Simulation summary

PBEsol gives the (0001) surface of beta-Ge3N4 (P63/m) (4.7 Å film) (remark: doubtful: it includes the strain energy of another functional's geometry) a surface energy of 2.16 J/m2.
LDA predicts that the (112̄0) face of GeSiCSn (#156) (slab thickness = 3.7 Å) (remark: doubtful: it includes the strain energy of another functional's geometry) has a surface energy of 0.92 J/m2.
PET-OMAD-S (machine-learned potential) gives the (001) face of indium (In) (#139) (slab thickness = 4.5 Å) (remark: doubtful) a surface energy of 0.50 J/m2. In the lab, In (I4/mmm) shows a mean surface energy of 0.63 J/m² (generally measured just below melting point).
PBE gives the (100) face of ordered Hf₀.₅Zr₀.₅N (#59) (slab thickness = 7.9 Å) (remark: doubtful: it includes the strain energy of another functional's geometry) a surface energy of 2.55 J/m2.
LDA gives the (100) face of Si₂CGe (#31) (slab thickness = 9.7 Å) (remark: doubtful: it includes the strain energy of another functional's geometry) a surface energy of 0.80 J/m2.
WC gives the (0001) face of Mn₃Ir (#194) (slab thickness = 6.0 Å) (remark: doubtful: it includes the strain energy of another functional's geometry) a surface energy of 3.16 J/m2.
PBE predicts that the (100) face of YSc₄N₅ (#12) (slab thickness = 4.7 Å) has a surface energy of 3.03 J/m2.
PET-OMAD-S (machine-learned potential) predicts that the (311) surface of Sr (Im-3m) (9.4 Å film) has a surface energy of 0.34 J/m2.
SevenNet-0 (machine-learned potential) gives the (112̄0) face of LaCo₂Ge (#166) (slab thickness = 4.0 Å) a surface energy of 1.26 J/m2.
PBE gives the (110) face of rock-salt titanium mononitride (#225) (slab thickness = 7.5 Å) a surface energy of 2.70 J/m2.
RPBE predicts that the (112̄0) face of MoTiC₂ (#187) (slab thickness = 7.1 Å) (remark: doubtful: it includes the strain energy of another functional's geometry) has a surface energy of 2.00 J/m2.
PET-OMAD-S (machine-learned potential) gives the (11-20) surface of ScGaMgO4 (R3m) (6.7 Å film) a surface energy of 1.23 J/m2.
LDA gives the (100) face of RhNiAs (#129) (slab thickness = 5.3 Å) (remark: doubtful: it includes the strain energy of another functional's geometry) a surface energy of 2.08 J/m2.
SevenNet-0 (machine-learned potential) predicts that the (001) face of Co₃Pd₂ (#12) (slab thickness = 12.3 Å) has a surface energy of 1.67 J/m2.
PET-OMat-S (machine-learned potential) gives the (11-20) surface of AgCuAl3 (P3m1) (4.2 Å film) a surface energy of 0.82 J/m2.
PBE gives the (100) surface of InBi (P4/nmm) (4.9 Å film) (remark: doubtful: it includes the strain energy of another functional's geometry) a surface energy of 0.25 J/m2.
PBEsol predicts that the (100) face of rutile vanadium dioxide (slab thickness = 6.8 Å) has a surface energy of 0.77 J/m2.
RPBE gives the (001) face of tetragonal gamma-lithium aluminum oxide (slab thickness = 4.7 Å) (remark: doubtful: it includes the strain energy of another functional's geometry) a surface energy of 1.65 J/m2.
PET-OMAD-S (machine-learned potential) gives the (100) surface of RuRh (C2) (5.7 Å film) a surface energy of 3.00 J/m2.
PBE gives the (001) surface of rock-salt ScBi (Fm-3m) (9.0 Å film) (remark: doubtful: it includes the strain energy of another functional's geometry) a surface energy of 0.45 J/m2.
PBE predicts that the (001) face of beta-nickel hydride (slab thickness = 9.3 Å) has a surface energy of 1.26 J/m2.
PBE gives the (100) surface of Ti2GeSi3 (C2) (4.2 Å film) (remark: doubtful: it includes the strain energy of another functional's geometry) a surface energy of 1.51 J/m2.
rSCAN predicts that the (11-20) surface of wurtzite AlP (P63mc) (11.7 Å film) (remark: doubtful: it includes the strain energy of another functional's geometry) has a surface energy of 0.94 J/m2.
PBE gives the (010) face of TiNbSi₂ (#71) (slab thickness = 4.5 Å) a surface energy of 1.15 J/m2.
MACE-MPA-0 (machine-learned potential) gives the (110) face of VNiSi (#216) (slab thickness = 5.7 Å) a surface energy of 1.93 J/m2.
PBEsol gives the (112̄0) face of In₂GaAl₂As₅ (#160) (slab thickness = 6.2 Å) a surface energy of 0.67 J/m2.
PBEsol gives the (100) face of In₃NAs₂ (#119) (slab thickness = 4.1 Å) a surface energy of 0.47 J/m2.
LDA predicts that the (100) surface of CaZnBiF (P4/nmm) (4.2 Å film) has a surface energy of 0.52 J/m2.
r²SCAN predicts that the (001) surface of α-Sr2VO4 (I4/mmm) (19.2 Å film) (remark: doubtful: it includes the strain energy of another functional's geometry) has a surface energy of 0.73 J/m2.
PET-OMAD-S (machine-learned potential) predicts that the (110) face of zinc-blende gallium(III) phosphide (slab thickness = 13.5 Å) has a surface energy of 0.88 J/m2. Experiment gives the (110) surface of GaP (F-43m) a surface energy of 1.9 J/m² (zinc-blende, (110) face).
LDA predicts that the (110) face of Fe₃Co₂Pt (#123) (slab thickness = 5.9 Å) (remark: doubtful: it includes the strain energy of another functional's geometry) has a surface energy of 3.10 J/m2.
PBE+SOC gives the (001) surface of rock-salt InN (Fm-3m) (7.1 Å film) (remark: doubtful: it includes the strain energy of another functional's geometry) a surface energy of 0.79 J/m2.